Task: estimate the HSE06 result for phosphorus in an interstitial position in monoclinic As2Se3 (P2_1/c) (remark: a lower state may be missing; this method missed its lab check).
Answer: transition level above valence band (+3/+1) 0.52 eV, transition level below conduction band (+3/+1) 1.54 eV, transition level above valence band (+1/-1) 0.85 eV and transition level below conduction band (+1/-1) 1.21 eV

Task: estimate the ωB97M-V//ωB97X-D3(BJ) result for the gas-phase dissociation Hf(NH2)3(NMe2) → Hf(NH2)2(NMe2) + NH2 (remark: not checked against measurements).
Answer: bond dissociation energy at 0 K 4.62 eV

Task: estimate the ωB97M-V//PBE0-D3(BJ) result for the gas-phase reaction Ti(NEtMe)4 + H2S → Ti(NEtMe)3(SH) + HNEtMe (remark: not checked against measurements; a lower saddle may have been missed; the barrier from the reactants' complex may be much higher).
Answer: activation enthalpy at 298 K (one step, from separated reactants) 10.0 kJ/mol, Gibbs energy of activation at 298 K and 1 bar (one step, from separated reactants) 60 kJ/mol, Gibbs energy of activation at 500 K and 1 bar (one step, from separated reactants) 94 kJ/mol and Gibbs energy of activation at 700 K and 1 bar (one step, from separated reactants) 128 kJ/mol

Q: What does RPBE-D3//r²SCAN+rVV10 give for benzene adsorbed on bare α-Al2O3(0001) (adsorbed as the whole molecule, 0.73 per square nanometre)?
A: The adsorption energy (negative if bound) is -0.91 eV.

Task: estimate the PBEsol ΔSCF on r²SCAN+rVV10 geometries result for a Si atom (in H2ISi; bonded to 2 H and I, and to O of the surface) of the adsorbed product of the step O-H* + SiH2I2 → O-SiH2I* + HI on (101) face of alpha-cristobalite SiO2 carrying 4.9 hydroxyls per square nanometre as single silanols (adsorbate coverage of 0.61 per nm²) (remark: not checked against measurements; the product may have lower forms).
Answer: core-level Si 2p3/2 binding-energy shift (relative to Si bonded to 2 H and 2 I in gaseous SiH2I2) -0.24 eV

Task: estimate the r²SCAN+SOC + Boltzmann transport with a constant mean free path result for CaPdPb (Pnma) (geometry optimized at the r²SCAN level, axis convention b < a < c) (remark: not checked against measurements).
Answer: transverse orbital magnetoresistance Δρ/ρ (averaged over three axes, with field times mean free path at 100 T nm) 2.6 %, transverse orbital magnetoresistance Δρ/ρ (averaged over three axes, with field times mean free path at 1000 T nm) 47 %, longitudinal orbital magnetoresistance Δρ/ρ (averaged over three axes, with field times mean free path at 100 T nm) 0.52 % and longitudinal orbital magnetoresistance Δρ/ρ (averaged over three axes, with field times mean free path at 1000 T nm) 10 %

Task: estimate the r2SCAN result for a Ga atom (bonded to 5 O; 2.74 Å from the defect) at interstitial H (charge +1; as a hydroxyl; nearest metals In at 2.3 Å, Zn at 2.4 Å, Zn at 2.4 Å, Ga at 2.7 Å and In at 2.8 Å) in InGaZnO4 quenched into the amorphous state at 3 K ps⁻¹ (remark: not checked against measurements; a learned potential made the glass; includes a lasting rearrangement of the glass; without the cell's charged background, about 0.2 eV higher per unit of positive charge; with the core hole its sign may differ).
Answer: initial-state Ga 1s binding-energy shift (relative to its element's mean in the defect-free film) 0.16 eV and initial-state Ga 1s binding-energy shift (relative to the same atom without the defect) 0.07 eV

Q: What does LAK give for LuSn2 (Cmcm) (r2SCAN structure, axes c < a < b)?
A: The ballistic conductance per area (across the (111) plane) is 0.518 ×10¹⁵ S/m².

Task: estimate the r²SCAN with HSE06 band edges result for ruthenium in an interstitial position in monoclinic HfO2 (P2_1/c) (remark: a lower state may be missing; less sure for a partly filled d or f shell; the host's gap may be too narrow).
Answer: transition level above valence band (+2/+1) 2.64 eV, transition level below conduction band (+2/+1) 3.04 eV, transition level above valence band (+1/0) 3.73 eV, transition level below conduction band (+1/0) 1.96 eV, transition level above valence band (0/-2) 4.70 eV and transition level below conduction band (0/-2) 0.98 eV

Task: estimate the rev-vdW-DF2 result for AlEt3 adsorbed on bare cubic TaN(100), distorted (coverage 0.65 per nm², intact) (remark: the thin slab distorts; the surface is metastable, as it has a lower form).
Answer: shortest bond from adsorbate Al to surface N 1.90 Å

Q: What does r²SCAN-D4//ωB97X-D3(BJ) give for the gas-phase dissociative ionization e⁻ + ZrCl4(thf) → ZrCl4⁺ + THF + 2 e⁻ (thf: tetrahydrofuran) (remark: not checked against measurements)?
A: The thermochemical threshold energy at 0 K is 11.97 eV.

Q: What does HSE06 give for F on O's site next to a vacancy of Zn in wurtzite ZnO (P63mc) (in its lowest form at each charge) (remark: not checked against measurements)?
A: The relaxation volume (charge -1, Fermi level at the valence band top) is 3.6 Å³, the relaxation volume (charge -1, Fermi level at the conduction band bottom) is 1.0 Å³, the slope of the formation energy with tensile biaxial strain in the (001) plane (charge -1, Fermi level at the valence band top) is -43 meV/%, the slope of the formation energy with tensile strain under uniaxial stress along [100] (charge -1, Fermi level at the valence band top, minimum over orientations) is -14 meV/% and the slope of the formation energy with tensile strain under uniaxial stress along [100] (charge -1, Fermi level at the valence band top, maximum over orientations) is -7 meV/%.

Q: What does rev-vdW-DF2 give for the reaction OCCHCO* → CHCO* + CO* on Ru(10-11) (remark: this method missed its lab check)?
A: The activation barrier from the adsorbed reactant is 0.94 eV.

Q: What does r2SCAN give for a Ga atom (bonded to 5 O at 1.83 to 2.18 Å) in amorphous In-Ga-Zn oxide (In:Ga:Zn = 1:4:1) (defect-free, quenched sample 1) (remark: such values missed their lab check; a learned potential made the glass)?
A: The quadrupole coupling C_Q of ⁷¹Ga is -24.2 MHz and the field-gradient asymmetry η is 0.88.

Q: What does optB88-vdW//rev-vdW-DF2 give for the reaction of the adsorbed tetramethylethylenediamine complex Co(tmeda)Cl2 with adsorbed Al(C2H5)3 to yield the adsorbates Co(tmeda)Cl and Al(C2H5)3Cl on CoAl(110) terminated by aluminum and cobalt (tmeda: tetramethylethylenediamine) (remark: this method puts whole depositions too far uphill)?
A: The reaction energy (each species adsorbed separately) is -0.42 eV.

Task: estimate the RPBE//rev-vdW-DF2 result for CH3NH2(ads) → CH2NH2(ads) + H(ads) on hexagonal MoSi2(10-11) (Si termination) (remark: not checked against measurements; the surface itself rearranges).
Answer: reaction energy (each species adsorbed separately) 0.30 eV